Computed values

Within r2SCAN, an O atom (bonded to 3 Ga; 2.81 Å from the defect) at an O vacancy (charge +2; the missing O was bonded to 3 Ga; nearest metals Ga at 1.9 Å, Ga at 1.9 Å, Ga at 2.0 Å, Ga at 3.5 Å and Ga at 3.6 Å) in In-Ga-O in the amorphous phase (In:Ga at. ratio 1:5) (remark: not checked against measurements; a learned potential made the glass; without the cell's charged background, about 0.2 eV higher per unit of positive charge; with the core hole its sign may differ) is found to have an O 1s binding energy shift without final-state effects, relative to the O average in the defect-free film of 0.12 eV and an O 1s BE shift (initial state only, same atom, defective minus pristine) of 0.24 eV. Within r2SCAN+rVV10, the band of the Hf-N stretch of N bonded to two C and Hf (mixed with the rock of CH3 bonded to C; rock of CH3 bonded to N; the higher in wavenumber of 2 such; 2 modes per cell) at the reacting site after the step N-H* + Hf(NEtMe)4 → N-Hf(NEtMe)3* + HNEtMe on α-cristobalite SiO2(101) surface with 4.9 NH2/nm² (in-plane cell area of 1.6 nm²) (remark: such values missed their lab check in r2SCAN+rVV10; one of several forms of this termination; the product may have lower forms) is found to have a minimum harmonic wavenumber among the band's modes of 564 cm⁻¹, a max. harmonic freq. in the band of 571 cm⁻¹, an ω_harm for an E-field along the surface normal of 571 cm⁻¹ and an infrared absorption wavenumber (harmonic approx., in-plane field) of 566 cm⁻¹. Within RPBE, Re (space group P63/mmc) (in tension along [10-10], other stresses relaxed) (remark: in r2SCAN the structure is unstable, or nearly so, even before it's strained) is found to have a true axial stress σt under 1% tensile strain of 4.33 GPa, a true axial stress σt under 2.5% tensile strain of 10.3 GPa, a true axial stress σt under 5% tensile strain of 18.6 GPa, a true axial stress σt under 7.5% tensile strain of 24.9 GPa, a true axial stress σt under 10% tensile strain of 29.9 GPa and a true axial stress σt under 12.5% tensile strain of 34.4 GPa. Within HSE06 on r2SCAN geometries, the recoil ejection of O from the surface of fluorinated m-HfO2(-111) (18.3 F/nm²) (O atom 2.94 Å below the topmost atom, with 4 O-Hf bonds to the surface, recoil along the outward surface normal, 1.31 nm² cell, 0 K) (remark: not checked against measurements) is found to have an energy cost of removing a neutral oxygen atom with all atomic positions fixed of 9.24 eV. A tungsten-for-hafnium substitution in ordered Hf0.5Zr0.5O2 (space group Pc, no. 7) (polar orthorhombic phase, Hf and Zr in alternate (001) planes, charge -1, spin 3/2, about C1 symmetry, nucleus: W with 6 O at 2.06 to 2.21 Å, part of the defect and with the most spin) was studied in HSE06, where its spin density integrated over the atom's Voronoi cell equals 2.204 electrons, its site-projected net spin of s character (PAW sphere) equals 0.118 electrons, its Np↑ − Np↓ in the atom's PAW sphere equals 0.005 electrons, its d contribution to the site's PAW-sphere spin magnetisation equals 2.042 electrons and its Nf↑ − Nf↓ in the atom's PAW sphere equals 0.002 electrons. N2* ⟶ 2 N* on Mo5Si3(110) with Si termination was studied in optB88-vdW//rev-vdW-DF2 (remark: the same calculation in rev-vdW-DF2 missed its lab check), where its ETS − EIS, with the adsorbed reactant as initial state equals 1.36 eV and its ETS relative to the gas-phase reactant equals 0.87 eV. Within r2SCAN+rVV10, the reaction Hf(NH2)3* + F* + NH3(g) → Hf(NH2)4* + HF(g) at a top Hf atom (originally bonded to 6 F) on HfF4(100) (1.52 nm² cell) (remark: not checked against measurements) is found to have a reaction energy of the ligand's uptake of 1.23 eV. Within PBE0-D3(BJ) on r2SCAN+rVV10 geometries, the reaction Se-Se + H2 → Se-H + H-Se of one molecule with one Se-Se bond in amorphous As2Se3 (at one 2.36 Å bond picked as typical, with the attacked Se bonded to 1 Se and 1 As, and the leaving Se to 1 Se and 1 As at an angle of 108° to the bond) (remark: barely checked against measurements; a learned potential made the glass; other bonds change too; probably about 0.2 eV too low, to judge by coupled cluster on molecules) is found to have an energy of the activated complex relative to the free gas and the bare glass of 1.49 eV and an activation energy Ea from the lowest-energy pre-reaction state at the bond of 1.11 eV. Within HSE06 ΔSCF on r2SCAN geometries, C on Si's site next to Ge on Si's site in 4H-SiC (space group P63mc) (4H polytype, charge 0, on the Si site with 4 C at 1.89 to 1.90 Å and the Si site with 4 C at 1.88 to 1.89 Å, atom: C with 4 C at 1.65 to 1.68 Å, part of the defect) (remark: such values missed their lab check) is found to have a ΔEB(C 1s) relative to the perfect-crystal C site average of 3.47 eV. an Ir atom inserted into amorphous AlN (charge state 0, ground-state site in each structural model, averaged over models) was studied in r2SCAN (remark: a learned potential made the glass), where its atoms-in-molecules (AIM) charge on Ir equals -0.83 e and its net magnetic moment (spin) equals 1 μB. the reaction Al(CH3)3* → Al(CH3)2* + CH3* on Al/Ni-terminated NiAl(110) precovered with 3.0 Me-amd per nm² (1.64 nm² cell, Me-amd: N,N'-dimethylacetamidinate) was studied in r2SCAN+rVV10//rev-vdW-DF2 (remark: the same calculation in rev-vdW-DF2 missed its lab check on clean surfaces' barriers; the saddle has no imaginary mode on a rigid slab; it binds differently on the clean surface; the clean surface's cell may differ in width), where its ETS(covered) − ETS(clean), both relative to the gas phase equals 1.27 eV. Within LAK on r2SCAN geometries, a Ga atom (bonded to 5 O; 2.38 Å from the defect) at interstitial H (charge +1; as a hydroxyl; nearest metals Ga at 2.4 Å, Ga at 2.5 Å, Zn at 2.5 Å, Ga at 2.6 Å and Ga at 3.4 Å) in Ga-Zn-O in the amorphous phase (Ga:Zn at. ratio 2:1) (remark: such values missed their lab check; a learned potential made the glass; includes a lasting rearrangement of the glass) is found to have a ⁷¹Ga quadrupole coupling constant (C_Q) of 11.8 MHz. Within PBEsol on HSE06 geometries, fluorine at an interstitial site complexed with a magnesium-for-gallium substitution in GaN (gallium nitride) (charge -1, spin 1/2, about Cs symmetry, nucleus: Ga with 4 N at 1.89 to 1.96 Å, 1.89 Å from the atom with the most spin) (remark: the isotropic part lacks core polarization) is found to have a Fermi contact term for ⁶⁹Ga of -81.8 MHz and a ⁶⁹Ga anisotropic hyperfine parameter b (A∥ = a + 2b) of 2.92 MHz. the reaction SiH2OH* → SiHOH* + H* on Mo/Si-terminated tetragonal MoSi2(110) was studied in r2SCAN+rVV10//rev-vdW-DF2 (remark: not checked against measurements), where its energy change of the surface reaction, each species adsorbed on its own equals -0.20 eV. Within HSE06, N-decorated O vacancy near the interface of amorphous SiO2 on amorphous InGaZnO4 (3.1 Å from interface 2 on the amorphous InGaZnO4 side) (remark: one site in one model; the passivant doesn't stay bonded at the defect; its depth differs with its charge) is found to have a net spin moment, q = +5 of 0.00 μB, a nearest-neighbor distance of the N atom, to O, charge state +5 of 1.238 Å and an IAO charge of the N atom, charge state +5 of 0.36 e. Within CCSD(T)//ωB97X-D3(BJ), the gas-phase dissociation Sn(allyl)2 → Sn(allyl) + allyl (remark: not checked against measurements) is found to have a bond dissociation energy (BDE) at 0 K of 1.89 eV.